Simulation summary

1. LaGaSe2 in Pm: GGA-PBEsol hole effective mass (harmonic mean over directions) 0.317 mₑ
2. Pb5SSe4 in C2/m, No. 12: r2SCAN+rVV10 (remark: doubtful) hole effective mass (harmonic mean over directions) 0.128 mₑ
3. InPS3 in C2/m, No. 12: rVV10 (remark: doubtful) hole effective mass (harmonic mean over directions) 0.578 mₑ
4. Cs2Sr2PAs in P4mm, No. 99: PBEsol+D3(BJ) (remark: doubtful) hole effective mass (harmonic mean over directions) 1.040 mₑ
5. Na2NiPd2Se4 in Fmmm: HSE hole effective mass (harmonic mean over directions) 0.895 mₑ, formation energy referenced to the Fmmm phases of Na2Pd3Se4 and Na2Ni3Se4 -1.030 meV per atom
6. SrHOBr in P63mc, No. 186: vdW-DF2 hole effective mass (harmonic mean over directions) 1.397 mₑ, Hill shear modulus 12.90 GPa, Hill-averaged Young's modulus 34.47 GPa, elastic tensor component C11 59.36 GPa, elastic tensor component C12 30.49 GPa
7. AuAsO4 in I-4, No. 82: GGA-PBEsol (remark: doubtful: two programs disagree under PBEsol) hole effective mass (harmonic mean over directions) 3.426 mₑ
8. Ag2AlGaS2Te2 in P1, No. 1: HSE hole effective mass (harmonic mean over directions) 0.360 mₑ, formation energy referenced to the Cc phases of AgAlSTe and AgGaSTe 0.595 meV per atom
9. KVI3 in P63/mmc, No. 194: GGA-PBEsol (remark: not the ground state; doubtful: the gap is so narrow that the bands may be inverted) hole effective mass (harmonic mean over directions) 2.614 mₑ
10. zinc zirconate (ZnZrO3) in R-3, No. 148: GGA-PBEsol (remark: doubtful) hole effective mass (harmonic mean over directions) 1.691 mₑ
11. magnesium chromate (MgCrO4) in I41/amd, No. 141: DFT-LDA hole effective mass (harmonic mean over directions) 3.479 mₑ
12. RbMgBi in P4/nmm, No. 129: GGA-PBEsol hole effective mass (harmonic mean over directions) 0.397 mₑ, Hill shear modulus 12.69 GPa, Hill-averaged Young's modulus 31.40 GPa, elastic tensor component C11 47.27 GPa, elastic tensor component C12 7.06 GPa
13. CsInS2 in I-4m2: GGA-PBEsol (remark: doubtful) hole effective mass (harmonic mean over directions) 1.254 mₑ
14. Sr2SCl2 in P-3m1, No. 164: vdW-DF3-opt2 hole effective mass (harmonic mean over directions) 1.191 mₑ
15. Cs2KNb3O9 in P3m1: r²SCAN (remark: doubtful) hole effective mass (harmonic mean over directions) 2.014 mₑ
16. KRbH2F4 in I422, No. 97: vdW-DF2 (remark: doubtful) hole effective mass (harmonic mean over directions) 5.138 mₑ
17. Ag2ZnGeSe3S in Cm, No. 8: r²SCAN hole effective mass (harmonic mean over directions) 0.198 mₑ, highest Γ-point phonon frequency of the simulation cell 342.6 cm⁻¹, formation energy referenced to the I-42m phases of Ag2ZnGeS4 and Ag2ZnGeSe4 2.042 meV per atom
18. CdVO3 in Cmcm, No. 63: HISS (remark: doubtful) hole effective mass (harmonic mean over directions) 3.216 mₑ
19. Ti3Si4C7 in R3m, No. 160: GGA-PBEsol hole effective mass (harmonic mean over directions) 0.782 mₑ
20. BaMg3O4 in Cmmm, No. 65: r2SCAN+rVV10 (remark: doubtful) hole effective mass (harmonic mean over directions) 1.054 mₑ
21. MgCdCa2O4 in R3m, No. 160: GGA-PBEsol hole effective mass (harmonic mean over directions) 1.067 mₑ
22. MgGa2GeN4 in Pmm2, No. 25: TASK hole effective mass (harmonic mean over directions) 1.243 mₑ
23. AgCuSc2S4 in I-42m: r2SCAN+D3(BJ) hole effective mass (harmonic mean over directions) 1.278 mₑ, highest Γ-point phonon frequency of the simulation cell 354.3 cm⁻¹
24. Li4MgN2 in R-3m, No. 166: HSE (remark: doubtful) hole effective mass (harmonic mean over directions) 1.439 mₑ
25. BaZn3O4 in Cmmm, No. 65: optB86b-vdW (remark: doubtful: the gap is so narrow that the bands may be inverted) hole effective mass (harmonic mean over directions) 0.835 mₑ
26. MgHgO2 in C2/c: GGA-PBEsol hole effective mass (harmonic mean over directions) 1.058 mₑ, Hill shear modulus 40.09 GPa, Hill-averaged Young's modulus 106.2 GPa, Poisson's ratio (Voigt–Reuss–Hill average) 0.325, longitudinal acoustic velocity (polycrystalline average) 4.348 km s⁻¹
27. SnHfO3 in R-3c: DFT-LDA hole effective mass (harmonic mean over directions) 0.518 mₑ, total energy with respect to the R3m structure 60.67 meV per atom
28. MgHgZn2Te4 in P-4m2: r²SCAN hole effective mass (harmonic mean over directions) 0.243 mₑ
29. La3O4Br in P4/mmm, No. 123: r2SCAN+D4 (remark: doubtful) hole effective mass (harmonic mean over directions) 1.929 mₑ
30. KAgTl2O2 in Cm, No. 8: GGA-PBEsol hole effective mass (harmonic mean over directions) 1.022 mₑ
31. BaCaBiBr in R-3m, No. 166: r2SCAN+D4 hole effective mass (harmonic mean over directions) 1.521 mₑ
32. AuAlSeS in P-1, No. 2: GGA-PBEsol hole effective mass (harmonic mean over directions) 0.366 mₑ, Hill shear modulus 31.81 GPa, Hill-averaged Young's modulus 83.45 GPa, highest Γ-point phonon frequency of the simulation cell 419.4 cm⁻¹, formation energy referenced to the C2/c phases of AuAlS2 and AuAlSe2 13.32 meV per atom, Poisson's ratio (Voigt–Reuss–Hill average) 0.312